Calculated properties

According to PBEsol (partly with r2SCAN force constants) + T-matrix and Boltzmann transport, an As dopant on an O site in rutile SnO<sub>2</sub> (charge +3, As relaxed off the site, like an interstitial beside a vacancy, no free-carrier scattering, 1e20 defects/cm³, averaged over directions) (remark: the same calculation in r2SCAN missed its lab check on dopants that give free carriers) has a lattice thermal conductivity at 300 K (with only the defect's mass change) of 34.9 W/(m K).